DFT results

amorphous TiO2 film surface with an areal OH density of 4.1/nm², ethanol adsorbed, 1.46 nm² supercell | HSE06-D3(BJ)//r²SCAN+rVV10 (remark: not checked against measurements; one patch of a glass that a learned potential made) | ΔE_ads for the molecularly adsorbed state (negative = stable) -1.18 eV
gaseous GeF2I2, name: difluorodiiodogermane | PBE0-D3(BJ)//ωB97X-D3(BJ) | ionization energy without geometry relaxation 9.97 eV
vapor-phase elimination of atomic I from CFBrI to give CFBr | CCSD(T)//ωB97X-D3(BJ) (remark: not checked against measurements) | bond dissociation energy (BDE) at 0 K 1.21 eV
TiO2 in the rutile structure with Gd on 1 of the Ti sites and F on 1 of the O sites in 8 formula units, lowest-energy arrangement identified, zero stress, space group P1, ideal rutile cell setting with a ≤ b | LDA (remark: not checked against measurements) | lattice parameter a 4.641 Å | cell length b 4.644 Å | unit cell parameter c 3.002 Å | formula unit volume V_fu 32.32 Å^3 | maximum deviation of the cell angles from 90° 2.6 deg
amorphous Si3N4 with 4.3 NH2 and 4.3 NH per nm², reaction N-H* + Ru(cymene)(chd) → N-Ru(cymene)(chd·H)* (Ru(cymene)(chd) = (1,3-cyclohexadiene)(p-cymene)ruthenium) at a full inhibitor layer of acetic acid (bound by AcOH + NH2* → C2H3O2* + NH3; 4.3 per nm²), less one molecule per cell,, 1.16 nm² cell | HSE06-D3(BJ)//r²SCAN+rVV10 (remark: not checked against measurements; a spectator ligand has slipped on or left its metal; its edge-sharing tetrahedra may be unusually reactive; one patch of a glass that a learned potential made; the slab has a lower form) | ΔE, separated reactants → adsorbed products 0.39 eV
cyclic CH2CH2CH2CH2CH adsorbed on Si-terminated NbSi2(10-12) | rev-vdW-DF2 | Bader net charge Q_ads -0.65 e | work function change upon adsorption at one adsorbate per 1.53 nm² -0.48 eV | harmonic ν_max of the adsorbate 3001 cm^-1
amorphous In2O3, O atom (of a hydroxyl; neighbours In at 2.20 Å (which has 4 O), In at 2.50 Å (6 O), In at 2.52 Å (6 O); H at 0.993 Å; 0.99 Å from the defect) at interstitial H (charge -1; as a hydroxyl; nearest metals In at 2.3 Å, In at 2.6 Å, In at 2.7 Å, In at 2.8 Å and In at 3.0 Å) | r²SCAN (remark: such values missed their lab check; a learned potential made the glass; it may ionize in a larger cell; metals trap two of the electrons, and in HSE06 such forms are almost never as stable as charge +1; includes a lasting rearrangement of the glass; the sign means little, as η is near 1) | nuclear quadrupole coupling constant C_Q of ¹⁷O 4.52 MHz | quadrupolar asymmetry parameter η_Q 0.75
the product complex of the gas-phase ligand exchange Al(N(CH3)2)3 + BH3 → AlH(N(CH3)2)2 + BH2N(CH3)2, singlet | PW6B95-D3(BJ)//ωB97X-D3(BJ) (remark: not checked against measurements) | enthalpy at 298 K with respect to the infinitely separated reactants -244.6 kJ/mol
β-gallia, substitutional S on the O site, most favourable atomic arrangement for each defect charge | HSE06 (remark: not checked against measurements) | ΔE_form at ε_vol = -1.5% (hydrostatic), q = +2, E_F at VBM 186 meV | ΔE_form at ε_vol = +1.5% (hydrostatic), q = +2, E_F at VBM -186 meV | strain-induced shift in formation energy under -2% in-plane biaxial strain on (001), q = +2, E_F = E_VBM 214 meV | strain-induced shift in formation energy under +2% in-plane biaxial strain on (001), q = +2, E_F = E_VBM -11 meV | ΔE^f (q = +2, E_F = E_v, σ ∥ [100], ε = -1%) -38 meV | ΔE^f (q = +2, E_F = E_v, σ ∥ [100], ε = +1%) 43 meV
amorphous In-Ga-Zn oxide (In:Ga:Zn = 4:2:3), Zn atom (bonded to 4 O; 3.24 Å from the defect) at interstitial H (charge -1; as a hydroxyl; nearest metals Zn at 2.5 Å, Zn at 2.5 Å, In at 2.6 Å, In at 2.9 Å and In at 3.0 Å) | LAK on r²SCAN geometries (remark: such values missed their lab check; a learned potential made the glass; it may ionize in a larger cell; metals trap two of the electrons, and in HSE06 such forms are almost never as stable as charge +1) | ⁶⁷Zn quadrupole coupling constant (C_Q) -11.2 MHz
CF3 adsorbed on hydroxylated monoclinic ZrO2(-111), with 4.5 bridging OH per nm², coverage 0.75 per nm², intact | r²SCAN+rVV10 (remark: the gap nearly closes, so it's sensitive to the cell and method; a bond of the surface opens) | slab deformation energy 2.96 eV | adsorbate strain energy (distortion/interaction analysis) 0.32 eV | interaction energy of the deformed adsorbate and surface -4.32 eV | dispersion component of the adsorption energy from the nonlocal correlation functional -0.13 eV | ΔZPE_ads 0.07 eV | highest-frequency harmonic mode of the adsorbate 1334 cm^-1
bare W(110), reaction MoF6 → MoF6* (between the inhibitors) at a full inhibitor layer of pyridine (bound by pyridine → C5H4N* + ½ H2; 4.7 per nm²), less one molecule per cell,, 1.48 nm² cell | r²SCAN+rVV10 (remark: not checked against measurements; other bonds change too; the inhibitors move aside, over an unknown barrier) | ΔE, separated reactants → adsorbed products -3.33 eV
β-ZrF4(100), ligand transfer F* + Sn(acac)2 → acac* + SnF(acac), which hands acac to a top Zr atom (originally bonded to 6 F), 1.54 nm² cell | RPBE//r²SCAN+rVV10 (remark: r2SCAN+rVV10 missed its lab check on barriers; a lower path may exist) | activation energy E_a, referenced to the adsorbed state 0.04 eV | transition state energy with respect to the separated reactants 0.05 eV | energy barrier of the back reaction from the adsorbed products 0.38 eV | overall activation barrier including product desorption (maximum energy increase from any state to a subsequent one) 0.05 eV
Mo interstitial inside the layer of free-standing monolayer 2H-MoTe2 | HSE06 (remark: such values missed their lab check) | (0/1−) charge transition level above the VBM 1.23 eV | (0/1−) charge transition level below the CBM 0.34 eV | vacuum-referenced (0/-1) charge transition level -3.98 eV
low-density amorphous InGaZnO4 (4.75 g/cm³), In atom (bonded to 6 O at 2.09 to 2.41 Å), quenched structure 6, no defects | r²SCAN with semicore states (remark: such values missed their lab check, which had only other elements; a learned potential made the glass) | C_Q (e²qQ/h) of ¹¹⁵In 248 MHz
AlN(10-10) surface with one NH2 bonded to each topmost Al atom and one H to each topmost N atom, reaction N-AlMe(OiPr)* + NH2 → N-AlMe(OCMe2)* + NH3 (hydrogen abstraction by a radical; following N-H* + AlMe2(OiPr) → N-AlMe(OiPr)* + CH4; the grafted Al is bonded to one N and one NH2 of the surface), 0.93 nm² supercell | r²SCAN+rVV10 | difference in surface-normal dipole per cell, reacted surface without any gaseous product minus the step's starting surface (positive towards the vacuum) -0.08 e Å
ordered Hf0.5Zr0.5O2 in Pc, substitutional Ti on the Hf site, polar orthorhombic phase, Hf and Zr in alternate (001) planes, charge -1, spin 1/2, about C1 symmetry, nucleus: Zr with 7 O at 2.05 to 2.25 Å, 3.42 Å from the atom with the most spin | HSE06 | atomic spin population (Voronoi partitioning) 0.002 electrons | integrated s spin density inside the atomic PAW sphere 0.001 electrons | atomic d spin population ρ_d (PAW sphere) 0.001 electrons
process SiClBrI2(g) + e⁻ → SiClI2(g) + Br⁺(g) + 2e⁻ | B2GP-PLYP-D3(BJ)//ωB97X-D3(BJ) (remark: not checked against measurements) | thermochemical onset at 0 K 15.30 eV
aqueous cleavage of the Sb-O bond of Sb(OH)2-OSb(OH)2 (a cluster model of the native oxide of a III-V compound of Sb) by water, 3 additional explicit water molecules, pure water, associative mechanism | ωB97M-V/SMD//B3LYP-D4 (remark: this method missed its lab check) | ΔG‡(25 °C, largest rise from reactants or any earlier minimum) 78.4 kJ/mol | log₁₀(k_TST/s⁻¹) per bond (pure H₂O, 25 °C) -0.9
Si (elemental silicon) in Fd-3m, B on an interstitial site at the Shockley partial with a 30° angle between Burgers vector and dislocation line, Burgers vector 1/6⟨112⟩, line along ⟨110⟩, glide plane (111), core structure: glide set, with its core atoms paired along the line, one defect per 15.4 Å of line | r²SCAN (remark: this method missed its lab check) | defect–dislocation interaction energy at E_F = E_g/2 above the VBM, attraction counted as positive, charge 0 at the core and +1 in bulk 1.06 eV | binding energy to the dislocation in charge state +1 (positive = attractive) 0.88 eV | binding energy to the dislocation in charge state 0 (positive = attractive) 1.37 eV | binding energy to the dislocation in charge state -1 (positive = attractive) 1.51 eV
cell of 16 MgO formula units in the NaCl structure with 5 Be substituting for Mg, one quasi-random realization, no residual stress | r²SCAN+rVV10 (remark: not checked against measurements) | energy ΔE relative to a phase-separated mixture of 0.687 MgO (B1) and 0.313 BeO (B4) 331.8 meV per formula unit
α-Al2O3 in R-3c, Ga on Al's site, charge +1, spin 1/2, about C1 symmetry, nucleus: O with 3 Al at 1.87 to 1.95 Å and 1 Ga at 2.04 Å, 2.67 Å from the atom with the most spin | HSE06 | smallest-magnitude principal value of the ¹⁷O hyperfine tensor 2.59 MHz | ¹⁷O principal hyperfine coupling constant (middle by magnitude) 2.72 MHz | principal component of A(¹⁷O) with the largest absolute value -10.1 MHz | core correction A_1c to the ¹⁷O Fermi-contact hyperfine coupling 3.27 MHz
Sb/Cu(100) (single adatom) | RPBE (remark: not checked against measurements) | E_ads (vs. isolated atom, negative = bound) -3.017 eV
gaseous [B(CF3)3]2 | PBE0-D3(BJ) (remark: a species has a lower, rearranged form) | dipole moment 3.24 D | energy of the highest occupied molecular orbital -10.48 eV | theoretical HOMO–LUMO gap 5.82 eV | ZPE 250.3 kJ/mol | S° at T = 298 K 743 J/(mol K) | harmonic frequency of the strongest IR band 1165 cm^-1
isolated system of one neutral scandium atom and one neutral copper atom, b = 0 trajectory on the lowest electronic state found, as a function of relative translational energy | scalar-relativistic CCSD(T) (remark: not checked against measurements; less sure, as one determinant describes the pair poorly) | r_min(E = 10 eV) 1.428 Å | r_min(E = 30 eV) 1.190 Å | r_min(E = 100 eV) 0.932 Å
N on O's site in amorphous In-Ga-Zn oxide (In:Ga:Zn = 3:1:1), at an O site originally bonded to In at 2.03 Å, In at 2.06 Å, In at 2.09 Å | HISS (remark: a learned potential made the glass; not checked against measurements, and a related check on crystals missed; one site in one model) | reaction energy E_r for occupying the vacant O site from ½N2 (charge state going from 0 to -1, electron chemical potential at the CBM, negative if downhill) 0.92 eV | reaction energy E_r for occupying the vacant O site from ½N2 (charge state going from +2 to -1, electron chemical potential at the CBM, negative if downhill) 0.56 eV
gas-phase reaction SiCl3OC(CH3)(CHC(CH3)(O)) → CH3C(O)CHCCH2 + SiCl3OH | transition-state theory on r²SCAN-D4//PBE0-D3(BJ) with Lindemann falloff (remark: the same calculation in ωB97M-V missed its lab check on main-group rates) | log10(k/s⁻¹) at 300 °C and 100 Pa N2 -12.1
one HCl molecule interacting with a free-standing graphene sheet with a naphthalene-shaped ten-atom vacancy whose 8 edge atoms are each bonded to one H atom | r²SCAN+rVV10 | ΔE_ZPE from the free gas to the transition state for permeation 0.041 eV
gas-phase reaction SiCl3OH → SiCl2OH + Cl | a collision-limit estimate on CCSD(T)//PBE0-D3(BJ) with Lindemann falloff (remark: not checked against measurements) | upper bound on the rate constant as log10(k/s⁻¹), 300 °C, 100 Pa N2 -24.8
gaseous ReOCl2, name: dichlorooxorhenium | ωB97X-D3(BJ) | Re partial atomic charge (Hirshfeld) 0.42 e | O partial atomic charge (Hirshfeld) -0.21 e | Hirshfeld charge on each Cl atom -0.11 e | Re Hirshfeld spin population 0.85 | O Hirshfeld spin population -0.04 | Hirshfeld atomic spin population of each Cl 0.09
otherwise H-covered Si(001)-2×1, with one As atom in the nearest like top site that isn't bonded to the site, reaction SiH2Cl2(g) → SiH2Cl* + Cl* (dissociative adsorption) at the two atoms of one dimer (bare Si and bare Si), no H on As, 2.36 nm² cell | r²SCAN+rVV10 | d(Si–Si) at the TS (bond formed) 2.99 Å | R(Cl-Si) in the transition-state geometry, new bond 2.37 Å | R(Si-Cl) in the transition-state geometry, bond broken 2.18 Å | lower bound on ν_imag at the transition state 60 cm^-1
Si(001)–Si4O5N2 interface, N atom (bonded to 4 Si at 1.79 to 2.02 Å; 5.9 Å from the defect's centre; 1.7 Å into the amorphous Si4O5N2 from the interface) at a Si vacancy (charge 0; 1.8 Å into the Si from the interface) in a stack | r²SCAN ΔSCF on HSE06 geometries (remark: atoms' shifts narrowly missed their lab check; one small model of the interface; atoms move off their sites; not converged with the cell's size) | XPS binding-energy shift of N 1s from the same atom's defect-free value 1.60 eV